Q: What does PBEsol+D3 give for Sr2CuO4(001) surface (I4/mmm) (slab thickness = 18.3 Å) (remark: doubtful: it includes the strain energy of another functional's geometry)?
A: The specific surface energy is 0.80 J/m².

Task: estimate the HSE06@PBE result for a neutral vacancy on the oxygen sublattice (VO) (site 4 of 6) in In2AlGaO6 (Cm) (periodic cell with 30 atoms).
Answer: calculated max. energy gap near E_F 2.968 eV and calculated energy separation between the highest filled and lowest empty states 2.968 eV

Q: What does WC give for the (11-20) surface of HgMg3S3Se (P3m1) (4.1 Å film)?
A: The electron affinity (EA) is 3.21 eV.

Q: What does rev-vdW-DF2 give for the (001) surface of MoPt2-type VPt2 (Immm) (16.8 Å film)?
A: The workfunction is 5.45 eV.

Task: estimate the DFT (PBE) result for TiNbSi4(010) surface (Amm2) (slab thickness = 7.0 Å) (remark: doubtful: it includes the strain energy of another functional's geometry).
Answer: specific surface energy 1.82 J/m²

Q: What does DFT (PBE) give for the (11-20) surface of Sc2CSe (R3m) (9.5 Å film)?
A: The valence band maximum below the vacuum level is 3.78 eV.

Task: estimate the DFT (PBE) result for a chlorine substitutional on sulfur (ClS) (site 2 of 4) in 8H-zinc sulfide (1 out of 24).
Answer: unit-cell edge length a 3.866 Å, lattice parameter c 25.32 Å, average of the 4 shortest interatomic distances from the doping site 2.584 Å and ΔV_atom/V_atom 1.742 %

Q: What does r2SCAN meta-GGA give for a neutral As-on-In antisite (site 2 of 2) in In2Ga2AsSb3 (R3m) (32-atom cell, from the pure elements)?
A: The formation energy is 1.44 eV.